Calculated properties

LAK on r2SCAN geometries run on amorphous In-Ga oxide (In:Ga = 3:1), In atom (bonded to 6 O at 2.10 to 2.32 Å), defect-free, quenched sample 6 (remark: such values missed their lab check, which had only other elements; a learned potential made the glass) finished: quadrupole coupling constant C_Q of ¹¹⁵In = 226 MHz
HSE06 on r2SCAN geometries run on In-Ga-O in the amorphous phase (In:Ga at. ratio 1:2), In atom (bonded to 6 O; to 7 O without the defect; 2.38 Å from the defect) at an O vacancy (charge +2; the missing O was bonded to 2 In and 2 Ga; nearest metals Ga at 2.3 Å, In at 2.4 Å, Ga at 2.4 Å, In at 2.4 Å and Ga at 3.3 Å) (remark: such values missed their lab check, which had only other elements; a learned potential made the glass) finished: quadrupole coupling constant C_Q of ¹¹⁵In = 131 MHz
HSE06 on r2SCAN geometries run on amorphous In-Zn oxide (In:Zn = 5:1), In atom (bonded to 5 O; 3.96 Å from the defect) at an O vacancy holding two H (charge 0; as two H on metals; the missing O was bonded to 3 In; nearest metals In at 1.8 Å, In at 2.2 Å, In at 2.3 Å, In at 3.1 Å and In at 3.3 Å) (remark: such values missed their lab check, which had only other elements; a learned potential made the glass; includes a lasting rearrangement of the glass) finished: quadrupole coupling constant C_Q of ¹¹⁵In = -164 MHz
HSE06 on r2SCAN geometries run on In-Ga-O in the amorphous phase (In:Ga at. ratio 2:1), In atom (bonded to 5 O; 3.61 Å from the defect) at an O vacancy (charge +2; the missing O was bonded to 2 In and 1 Ga; nearest metals Ga at 2.0 Å, In at 2.0 Å, In at 2.5 Å, In at 3.4 Å and In at 3.4 Å) (remark: such values missed their lab check, which had only other elements; a learned potential made the glass) finished: quadrupole coupling constant C_Q of ¹¹⁵In = -164 MHz
r2SCAN meta-GGA run on a-In–Ga–Zn–O with cation ratio In:Ga:Zn = 4:1:1, In atom (bonded to 5 O; 3.02 Å from the defect) at interstitial H (charge +1; as a hydroxyl; nearest metals Ga at 2.7 Å, In at 2.7 Å, In at 2.8 Å, In at 2.9 Å and In at 3.0 Å) (remark: such values missed their lab check, which had only other elements; a learned potential made the glass; includes a lasting rearrangement of the glass) finished: quadrupole coupling constant C_Q of ¹¹⁵In = 222 MHz, electric field gradient asymmetry parameter = 0.74
HSE06 on r2SCAN geometries run on amorphous In-Zn oxide (In:Zn = 2:1), In atom (neighbours O at 2.05, 2.05, 2.13, 2.13 and 2.48 Å; nearest metal Zn at 3.21 Å; 3.12 Å from the defect) at interstitial H (charge +1; as a hydroxyl; nearest metals Zn at 2.3 Å, Zn at 2.4 Å, In at 2.7 Å, Zn at 2.9 Å and In at 2.9 Å) (remark: such values missed their lab check, which had only other elements; a learned potential made the glass) finished: quadrupole coupling constant C_Q of ¹¹⁵In = 218 MHz, electric field gradient asymmetry parameter = 0.78
r2SCAN meta-GGA run on a-In–Ga–Zn–O with cation ratio In:Ga:Zn = 3:2:1, In atom (with a share of the trapped electrons; neighbours O at 2.11, 2.12, 2.21, 2.48 and 2.48 Å; nearest metal In at 3.02 Å; 4.49 Å from the defect) at an O vacancy holding one H (charge -1; as H on metal; the missing O was bonded to 2 In, 1 Ga and 1 Zn; nearest metals Zn at 1.8 Å, Ga at 2.0 Å, In at 2.2 Å, In at 2.6 Å and In at 3.3 Å) (remark: such values missed their lab check, which had only other elements; a learned potential made the glass; it may ionize in a larger cell; metals trap two of the electrons, and in HSE06 such forms are almost never as stable as charge +1; includes a lasting rearrangement of the glass; the sign means little, as η is near 1) finished: quadrupole coupling constant C_Q of ¹¹⁵In = -189 MHz, electric field gradient asymmetry parameter = 0.85
r2SCAN meta-GGA run on a-In–Ga–Zn–O with cation ratio In:Ga:Zn = 1:3:6, In atom (bonded to 6 O; 2.77 Å from the defect) at interstitial H (charge +1; as a hydroxyl; nearest metals Zn at 2.3 Å, Zn at 2.4 Å, Zn at 2.5 Å, Zn at 2.6 Å and In at 2.8 Å) (remark: such values missed their lab check, which had only other elements; a learned potential made the glass; includes a lasting rearrangement of the glass) finished: quadrupole coupling constant C_Q of ¹¹⁵In = 232 MHz, electric field gradient asymmetry parameter = 0.75
r2SCAN meta-GGA run on amorphous form of In₂O₃, In atom (bonded to 6 O; to 5 O without the defect; 2.98 Å from the defect) at interstitial H (charge -1; as a hydroxyl; nearest metals In at 2.3 Å, In at 2.6 Å, In at 2.7 Å, In at 2.9 Å and In at 3.0 Å) (remark: such values missed their lab check, which had only other elements; a learned potential made the glass; metals trap two of the electrons, and in HSE06 such forms are almost never as stable as charge +1; includes a lasting rearrangement of the glass; the sign means little, as η is near 1) finished: quadrupole coupling constant C_Q of ¹¹⁵In = -140 MHz, electric field gradient asymmetry parameter = 0.94
r2SCAN meta-GGA run on amorphous In-Zn oxide (In:Zn = 1:2), In atom (bonded to 6 O; 3.37 Å from the defect) at interstitial H (charge -1; as H on metal; nearest metals Zn at 1.8 Å, In at 2.0 Å, Zn at 2.8 Å, Zn at 3.0 Å and In at 3.0 Å) (remark: such values missed their lab check, which had only other elements; a learned potential made the glass; usually not the lowest form at this charge) finished: quadrupole coupling constant C_Q of ¹¹⁵In = 196 MHz, electric field gradient asymmetry parameter = 0.24
LAK on r2SCAN geometries run on In-Ga-O in the amorphous phase (In:Ga at. ratio 1:1), In atom (bonded to 5 O; 3.52 Å from the defect) at an O vacancy (charge +2; the missing O was bonded to 3 In and 1 Ga; nearest metals In at 2.4 Å, In at 2.4 Å, Ga at 2.5 Å, In at 2.6 Å and Ga at 3.1 Å) (remark: such values missed their lab check, which had only other elements; a learned potential made the glass; includes a lasting rearrangement of the glass) finished: quadrupole coupling constant C_Q of ¹¹⁵In = -197 MHz
LAK on r2SCAN geometries run on a-In–Ga–Zn–O with cation ratio In:Ga:Zn = 2:1:3, In atom (bonded to 6 O; to 5 O without the defect; 3.39 Å from the defect) at an O vacancy (charge +2; the missing O was bonded to 1 Ga and 2 Zn; nearest metals Zn at 2.0 Å, Ga at 2.4 Å, Zn at 2.7 Å, Zn at 2.8 Å and Ga at 3.3 Å) (remark: such values missed their lab check, which had only other elements; a learned potential made the glass; includes a lasting rearrangement of the glass) finished: quadrupole coupling constant C_Q of ¹¹⁵In = -155 MHz
r2SCAN meta-GGA run on a-In–Ga–Zn–O with cation ratio In:Ga:Zn = 5:1:6, In atom (bonded to 5 O; 3.17 Å from the defect) at an O vacancy holding two H (charge +2; as one H on metal and a hydroxyl; the missing O was bonded to 1 In and 2 Zn; nearest metals Zn at 1.9 Å, Zn at 2.0 Å, In at 2.2 Å, Zn at 2.7 Å and Zn at 3.1 Å) (remark: such values missed their lab check, which had only other elements; a learned potential made the glass; the sign means little, as η is near 1) finished: quadrupole coupling constant C_Q of ¹¹⁵In = 249 MHz, electric field gradient asymmetry parameter = 0.91
HSE06 on r2SCAN geometries run on In-Zn-O in the amorphous phase (In:Zn at. ratio 1:1), In atom (bonded to 5 O; to 6 O without the defect; 3.63 Å from the defect) at an O vacancy holding one H (charge +1; as H on metal; the missing O was bonded to 1 In and 3 Zn; nearest metals Zn at 2.0 Å, In at 2.2 Å, Zn at 2.3 Å, In at 3.0 Å and Zn at 3.1 Å) (remark: such values missed their lab check, which had only other elements; a learned potential made the glass; includes a lasting rearrangement of the glass) finished: quadrupole coupling constant C_Q of ¹¹⁵In = 376 MHz
r2SCAN meta-GGA run on a-In–Ga–Zn–O with cation ratio In:Ga:Zn = 2:1:2, In atom (bonded to 6 O; 3.78 Å from the defect) at an O vacancy holding one H (charge -1; as H on metal; the missing O was bonded to 3 In and 1 Ga; nearest metals Ga at 1.8 Å, In at 2.2 Å, In at 2.4 Å, In at 2.5 Å and Ga at 3.4 Å) (remark: such values missed their lab check, which had only other elements; a learned potential made the glass; it may ionize in a larger cell; metals trap two of the electrons, and in HSE06 such forms are almost never as stable as charge +1) finished: quadrupole coupling constant C_Q of ¹¹⁵In = -263 MHz, electric field gradient asymmetry parameter = 0.74
HSE06 on r2SCAN geometries run on a-In–Ga–Zn–O with cation ratio In:Ga:Zn = 5:1:3, In atom (bonded to 5 O; 3.26 Å from the defect) at interstitial H (charge +1; as a hydroxyl; nearest metals Zn at 2.3 Å, Zn at 2.4 Å, Zn at 2.6 Å, In at 2.8 Å and Zn at 3.0 Å) (remark: such values missed their lab check, which had only other elements; a learned potential made the glass) finished: quadrupole coupling constant C_Q of ¹¹⁵In = -234 MHz
LAK on r2SCAN geometries run on a-In–Ga–Zn–O with cation ratio In:Ga:Zn = 10:1:1, In atom (bonded to 5 O at 2.02 to 2.15 Å), defect-free, quenched sample 7 (remark: such values missed their lab check, which had only other elements; a learned potential made the glass) finished: quadrupole coupling constant C_Q of ¹¹⁵In = 268 MHz
LAK on r2SCAN geometries run on amorphous In-Zn oxide (In:Zn = 1:3), In atom (bonded to 4 O at 2.02 to 2.13 Å), defect-free, quenched sample 6 (remark: such values missed their lab check, which had only other elements; a learned potential made the glass) finished: quadrupole coupling constant C_Q of ¹¹⁵In = 286 MHz